DFT results

Formula	Symmetry	Case	Method	Remark	Result	lab value
intermetallic Ta11W	#65	(010) face, 6.9 Å film	r²SCAN+SOC	-	computed band gap 0.00 eV	-
tantalum silicide TaSi2	#151	point defect Re_Si, 1 in 18	HSE06	-	energy of substitution 2.48 eV	-
scandium rhodium telluride ScRhTe	#216	point defect Ir_Rh, 1 in 8	r²SCAN+rVV10	-	computed largest gap near EF 0.707 eV; computed electronic gap between occupied and empty levels 0.707 eV	-
lithium aluminum gallium oxide Li3AlGa2O6	#8	-	PBEsol	doubtful	static dielectric constant ε0 9.8	-
yttrium zirconium nitride YZrN2	#123	neutral point defect Zr_Y, 32-atom cell	LDA	-	mean density of states in a window of roughly ±0.4 eV centred on EF 0.258 states/eV per atom	-
intermetallic LuSn2	#63	(001) face, 4.3 Å film	BEEF-vdW	-	computed band gap 0.00 eV	-
vanadium tin platinum selenide VSnPt2Se8	#12	-	rVV10	-	mean density of states in a window of roughly ±0.4 eV centred on EF 0.474 states/eV per atom; Voigt–Reuss–Hill shear modulus 23.00 GPa; Hill Young's modulus EH 59.65 GPa; maximum local spin moment 1.499 μ_B; Poisson's ratio (Hill) 0.297	-
Sn6S2SeTe3	#12	(010) face, 6.4 Å film	r2SCAN	-	vacuum work function 4.27 eV	-
MgCu2SiSe3Te	#8	(010) face, 4.1 Å film	PBEsol	-	surface energy γ 0.45 J/m^2	-
intermetallic In4Sn5	#139	point defect Ga_Sn (next to 8 In and 4 Sn), 1 in 15	r²SCAN+rVV10	doubtful	mean density of states in a window of roughly ±0.4 eV centred on EF 0.439 states/eV per atom	-
NaYP2S6	P-1	neutral P-on-S antisite (site 5 of 6), 40-atom cell	r²SCAN+rVV10	-	total spin moment ms of the cell 1 μ_B; maximum local spin moment 0.341 μ_B	-
tantalum aluminum carbide Ta3Al2C	#213	point defect Be_Al, 1 in 8	HSE06	doubtful: it includes the strain energy of another functional's geometry	energy of substitution 0.45 eV	-
marcasite-type NiSe2	#58	-	LDA	doubtful: it includes the strain energy of another functional's geometry	formation energy -0.24 eV/atom	NiSe2 (Pa-3): formation enthalpy -115.5 kJ/mol (298.15 K, direct reaction calorimetry)
UPTe	I4/mmm	neutral P vacancy, 30-atom cell, from the pure elements	HSE06	doubtful: it includes the strain energy of another functional's geometry	E_f -1.50 eV	-
palladium platinum germanide Pd3PtGe2	#15	point defect Sb_Ge, 1 in 8	PBEsol	-	energy of substitution 0.50 eV	-
tin silicide Sn2Si3	#119	point defect Bi_Sn (site 2 of 3), 1 in 12	r2SCAN	-	a-axis lattice constant 4.176 Å; c 29.63 Å; average distance from the dopant site to its 4 nearest neighbors 2.716 Å; atomic volume change ΔΩ/Ω0 0.710 %	-